Compound & Space group & Case & Theory & Remark & Result \\
\hline
fluorine incorporated in place of oxygen in the amorphous InGaZnO₄ network & - & O position with an original first shell of Ga at 1.82 Å, Zn at 2.01 Å and In at 2.11 Å, E_C − E_F = 0, w.r.t. ½F₂ and ½O₂ & HISS & a learned potential made the glass; not checked against measurements; one site in one model & defect formation energy E^f[X^q] for q = +1 -0.34 eV \\
Si_Hf at the 180° domain wall on (010) in polar orthorhombic HfO₂ (space group Pca2_1) & - & unflipped tetragonal distortion, zero polar-layer shift across the wall, q = 0, defect at x = 0, y = 0, z = 0 of the nonpolar parent cell, areal density 1/(53 Å²) on the wall, wall migration with oxygen remaining in the same tetrahedral hole & r2SCAN+rVV10 & not checked against measurements; the wall slides freely from some places & overall activation energy for the domain wall to cross the defect, easier direction 1.204 eV; overall barrier to wall passage through the defect, higher-barrier direction 1.205 eV \\
LaBr(NH₂) + Br channel of gas-phase LaBr₂(NH₂) dissociation & - & - & B2GP-PLYP-D3(BJ)//ωB97X-D3(BJ) & not checked against measurements & 0 K bond dissociation energy 4.75 eV \\
clean Mo(110) & - & inhibitor layer of ethanethiol (bound by EtSH → C2H5S* + ½ H2), in-plane cell area 1.54 nm² & RPBE//r2SCAN+rVV10 & r2SCAN+rVV10 missed its lab check on layers' densities and losses & saturation coverage, until sites run out or further molecules gain over 2.0 eV less than the first 5.9 molecules per nm² \\
ordered In₀.₇₅Al₀.₂₅As & P-43m, no. 215 & Sb substituting for In (SbIn), chemically ordered alloy & DD-RSH-CAM & - & PL FWHM (300 K, hole capture, initial charge +1) 0.25 eV \\
OCH₃ adsorbed on silanol-terminated α-cristobalite SiO₂(101), 4.9 single (non-geminal) silanols per nm² & - & adsorbed as the whole molecule, 0.61 per square nanometre & ωB97M-V//r2SCAN+rVV10 & the same calculation in r2SCAN+rVV10 missed its lab check & adsorption energy E_ads (negative = exothermic) -0.48 eV \\
GaAl7N8 & Cm & La on Ga's site, an ordered alloy, in the growth that favours it most, with chemical potentials relative to the elements of -2.21 eV for La and -0.27 eV for Ga & r2SCAN with HSE06 band edges & not converged with the cell's size; not checked against measurements & defect formation energy ΔH_D,q (q = 0, E_F = E_V) 3.52 eV; defect formation energy ΔH_D,q (q = -1, E_F = E_V) 9.30 eV; defect formation energy at mid-gap 3.52 eV \\
surface-bound SiCl on the (211) facet of rhodium & - & slab cell with a surface area of 1.07 nm² & RPBE//rev-vdW-DF2 & the surface itself rearranges & average formation energy ΔE_form per adsorbed species at 11.2 adsorbates/nm², with gaseous SiH₄, HCl and H₂ as references -1.62 eV \\
freestanding (101)-oriented Hf₀.₅Zr₀.₅O₂ thin film 8 cation layers thick, cut from the ferroelectric orthorhombic Pca2_1 phase & - & polar axis c, Hf and Zr in alternate planes, with 1 × (O²⁻ added on the positive face and O²⁻ taken off on the negative face) per 37 Å² cell & one-shot HSE06 on r2SCAN+rVV10 orbitals and geometries & not checked against measurements; it may have no barrier to the lower form; only metastable; the k-mesh can miss a band edge & ionization energy I at the face with positive polarization charge 7.51 eV; ionization potential of the negatively polarized surface 5.07 eV; electron affinity E_vac − E_C on the side with positive bound polarization charge 3.69 eV; electron affinity of the negative polar surface 1.25 eV; calculated bandgap energy (counting any surface states) 3.82 eV \\
the gas-phase reaction Al(CH3CH(CH2)CH3)2I → AlH(CH3CH(CH2)CH3)I + CH3C(CH2)CH3 & - & - & ωB97M(2)//PBE0-D3(BJ) & the same calculation in ωB97M-V missed its lab check & ΔH_298K of reaction 112.6 kJ/mol \\
the aqueous cleavage of the Ge-H bond of GeH(SiH3)(OH)-H (a cluster model of SiGe) by OH⁻ & - & 3 further explicit waters, etchant at 1 mol/L, associative path & r2SCAN-D4/SMD//B3LYP-D4 & this method missed its lab check; the change with temperature is unreliable; rough, as its top isn't a saddle; ωB97M-V's barriers for Ge and SiGe are far above those from measured etch rates & lg(k/s⁻¹) per bond from Eyring theory at 80 °C and c(etchant) = 1 mol/L -2.6 \\
Si:Bi (Fd-3m, [Bi] = 2.3×10²⁰ cm⁻³, 0.463% of Si sites) & - & without spin-orbit coupling, periodic arrangement of neutral dopant atoms, undoped bulk r2SCAN cell dimensions & TASK on r2SCAN geometries & the same calculation in HSE06 missed its lab check & calculated band gap change of the undoped host at the same electron concentration in a jellium background -0.005 eV; optical effective mass of the undoped host with the same number of electrons added in a jellium background 0.294 m₀; unscreened plasma energy ħω_p of the undoped host at the same electron density in jellium 1.04 eV \\
a-In–Ga–Zn–O with cation ratio In:Ga:Zn = 4:2:3 & - & O atom (bonded to 1 In, 1 Ga and 1 Zn at 1.86 to 2.16 Å), quenched structure 3, no defects & r2SCAN with semicore states & such values missed their lab check; a learned potential made the glass & ¹⁷O quadrupolar coupling constant C_Q 4.68 MHz \\
gaseous TaOBr2 & - & name: dibromooxotantalum & binary-encounter-Bethe (BEB) theory on Hartree-Fock orbitals with an ωB97M-V threshold & not checked against measurements; Hartree-Fock's electronic state may differ from DFT's & peak electron-impact total ionization cross section (TICS) 12.5 Å²; electron energy at the ionization cross section maximum 70 eV \\
gas-phase ion-pair dissociation e⁻ + HfOF → HfF⁺ + O⁻ + e⁻ & - & - & ωB97M-V//ωB97X-D3(BJ) & not checked against measurements; spin-contaminated & thermochemical onset at 0 K 12.73 eV \\
In-substituted wurtzite Al₀.₆₇Sc₀.₃₃N (2.08% cation-site substitution) & - & zero external stress, random alloy modelled by one Al₃₁Sc₁₆InN₄₈ SQS & hybrid DFT (HSE06) & - & piezoelectrically stiffened longitudinal sound velocity along the c axis 8.68 km/s \\
gas-phase reaction AsH2(tBu) + HF → AsH2F + isobutane & - & - & transition-state theory on r2SCAN-D4//PBE0-D3(BJ) & not checked against measurements; the barrier from the reactants' complex may be much higher & log10 of the pseudo-first-order rate constant in s⁻¹ at 100 Pa of co-reactant and 200 °C -19.6; log10 of the pseudo-first-order rate constant in s⁻¹ at 100 Pa of co-reactant and 300 °C -15.6; log10 of the pseudo-first-order rate constant in s⁻¹ at 100 Pa of co-reactant and 400 °C -12.9 \\
Ir adatom on free-standing 1H-phase MoS₂ monolayer under 2% biaxial tension with a top-face and a bottom-face S vacancy placed as close as possible & - & - & r2SCAN+rVV10 & this method missed its lab check & E_bind at the most favourable binding site, free-atom reference, positive when bound 5.78 eV; transition-state energy relative to the isolated atom, for passage through the sheet -5.07 eV; energy relative to bulk Ir at its deepest site 1.81 eV; ΔE_TS for passing through the sheet (ref. bulk Ir) 2.51 eV; ΔE_min (ref. adatom on pristine sheet) -2.46 eV; energy change from an adatom on the pristine sheet to the transition state for crossing the sheet -1.75 eV \\
clean Si-Co-Si trilayer-terminated CoSi₂(111) & - & C atom (bonded to 3 H and N; C-N 1.45 Å; one of 2 alike) of intact adsorbed Ta(NMe2)5, 0.91 nm⁻² coverage & r2SCAN on r2SCAN+rVV10 geometries & at best metastable, as a reacted form is lower & Bader effective charge of carbon in the ground state 0.40 e \\
methyl-terminated OSG (SiCOH) with Me/Si ≈ 0.67 (Si₂₇C₁₈O₄₅H₅₄ cell) & - & reaction Si-CH3 + H2S → Si-SH + CH4 of one molecule with one Si-CH3 bond, for one representative 1.83 Å Si–C bond, attacked Si coordinated by 3 O and 1 C, leaving C by 3 H and 1 Si, at 109°, 110° and 113° to the breaking bond & rev-vdW-DF2 on r2SCAN+rVV10 geometries & not checked against measurements; the glass is a bond-switching model & encounter complex energy relative to the infinitely separated molecule and glass -0.35 eV \\
beta-Ga2O3 & C2/m & Be on Ga's site next to S on O's site, charge +3, at a 6-fold site of Ga and a 4-fold site of O, C1 but nearly Cs symmetry, local vibrational mode: the 3rd highest of 3 & DFT (r2SCAN) & its lab check passed, but had no case like this; the structure may be metastable in r2SCAN; may lie within the host's longitudinal optical band & ω_harm 854 cm-1; ω_harm (³²S → ³⁴S at the defect S atom) 853 cm-1; ω_harm (¹⁶O→¹⁸O, one O at 1.58 Å from defect Be) 841 cm-1 \\
clean TiN(100) & - & inhibitor layer of methanethiol (bound by MeSH → CH3S* + ½ H2), in-plane cell area 1.78 nm² & optB88-vdW//r2SCAN+rVV10 & r2SCAN+rVV10 missed its lab check on layers' densities and losses; its electronic state is in doubt & reaction energy per added molecule from 3.9 to 5 per nm² -1.19 eV; reaction energy per added molecule from 5 to 5.6 per nm² -1.10 eV; reaction energy per added molecule from 5.6 to 6.2 per nm² -0.48 eV; reaction energy per added molecule from 6.2 to 6.7 per nm² -0.24 eV \\
amorphous InGaO_x (In/Ga = 1/5) & - & O atom (bonded to 3 Ga; 2.88 Å from the defect) at interstitial H (charge -1; as H on metal; nearest metals Ga at 1.6 Å, Ga at 2.6 Å, Ga at 3.1 Å, Ga at 3.2 Å and Ga at 3.3 Å) & DFT (r2SCAN) & not checked against measurements; a learned potential made the glass; usually not the lowest form at this charge; without the cell's charged background, about 0.2 eV higher per unit of positive charge; with the core hole its sign may differ & initial-state chemical shift of the O 1s binding energy from its mean in the defect-free film -0.18 eV; initial-state oxygen 1s core-electron binding energy minus that of the same atom without the defect -0.02 eV \\
hydrogen interstitial defect in amorphous In-Ga-Zn oxide of metal composition In:Ga:Zn = 3:1:1 & - & 168-atom cell, configuration 2, Fermi energy at the conduction band edge, ½H₂ reference & DFT (r2SCAN) & a learned potential made the glass; the activation energy is too high, to judge by measurements & formation plus migration energy for long-range diffusion, from the lowest-energy site, charge state +1 -0.04 eV \\
In₂O₃ (amorphous) & - & In atom (bonded to 5 O at 2.05 to 2.24 Å), quenched structure 1, no defects & r2SCAN with semicore states & such values missed their lab check, which had only other elements; a learned potential made the glass & ¹¹⁵In NMR quadrupolar coupling parameter C_Q -307 MHz \\
4H-silicon carbide & - & Cu substituting for C (CuC), 4H polytype, quasi-cubic C site, charge q = 0, spin moment 3 μ_B, defect density 1 × 10²⁰ cm⁻³, T = 300 K, within the RTA & HSE06 (partly with r2SCAN force constants) + T-matrix and Boltzmann transport & the same calculation in r2SCAN missed its lab check; leaves out scattering by the defect's spin or reorientation; from a small supercell, whose images affect the defect strongly & frequency below which phonons carry 50% of the heat 2.5 THz; MFP below which phonons contribute 50% of the lattice thermal conductivity 1500 nm \\
the reaction Ru(EtCp)2* → Ru(EtCp)* + (EtCp)* on Ru(0001) precovered with 5.0 H per nm² & - & 1.59 nm² cell & harmonic transition-state theory on optB88-vdW//rev-vdW-DF2 & the same calculation in rev-vdW-DF2 missed its lab check on clean surfaces' barriers; the search may have missed a lower arrangement of the layer; a lower path, on which other bonds change too, may exist; the path may rise further; only an estimate, as no saddle converged; may be too fast, as any rise to the separated fragments isn't counted & base-10 logarithm of the forward reaction rate constant in s⁻¹ at 200 °C -4.3; base-10 logarithm of the forward reaction rate constant in s⁻¹ at 300 °C -1.2; base-10 logarithm of the forward reaction rate constant in s⁻¹ at 400 °C 1.0; log10(reaction probability per collision from the gas) at 300 °C, site blocking by the layer ignored -6.1 \\
diamond cubic Si & Fd-3m & Tl on Si's site, with the pure elements as reservoirs & r2SCAN with HSE06 band edges & not checked against measurements & defect formation energy at mid-gap 2.17 eV; energetically most favorable charge state, Fermi level halfway between VBM and CBM -1 e \\
purple plague & Fm-3m, no. 225 & bound Cl–vacancy pair, with the vacancy on the Al site,, Cl with 4 Au and 6 Al neighbors, including Al vacancy formation, chemical potentials from gaseous Cl₂ for Cl and the pure element for Al & RPBE on rescaled r2SCAN geometries & not checked against measurements & dissolution energy neglecting zero-point vibrations 1.98 eV; impurity solution energy after r2SCAN zero-point correction 1.99 eV \\
SiH₂Cl₂(ads) → SiHCl₂(ads) + H(ads) on Si-terminated NiSi₂(111) & - & - & harmonic transition-state theory on r2SCAN+rVV10//rev-vdW-DF2 & the same calculation in rev-vdW-DF2 missed its lab check on barriers & base-10 logarithm of the forward reaction rate constant in s⁻¹ at 200 °C 6.8; base-10 logarithm of the forward reaction rate constant in s⁻¹ at 300 °C 7.7; base-10 logarithm of the forward reaction rate constant in s⁻¹ at 400 °C 8.4; log10 k_b (s⁻¹ per site, unit coverages) at 300 °C 0.0; log10 of the reactive sticking coefficient at 300 °C -5.1 \\
Y₂Ni₂Sn & Immm, no. 71 & r2SCAN-relaxed structure, a < b < c & PBEsol + Boltzmann transport with a constant mean free path & not checked against measurements & three-axis-averaged transverse orbital Δρ/ρ(0) at Bℓ = 100 T nm (ℓ the mean free path) 1.6 %; three-axis-averaged transverse orbital Δρ/ρ(0) at Bℓ = 1000 T nm (ℓ the mean free path) 48 %; longitudinal orbital MR (three-axis average, field × mean free path = 100 T nm) 0.65 %; longitudinal orbital MR (three-axis average, field × mean free path = 1000 T nm) 15 % \\
cyclo[CH(SiI3)CHCHCHCH] adsorbed on Si-terminated C49-TiSi2(021) (axes a < c < b) & - & - & rev-vdW-DF2 & this method missed its lab check & E_ads (negative if bound) -1.37 eV; ΔE_form (ref. HI(g), SiH₄(g), CH₄(g), H₂(g)) 2.44 eV \\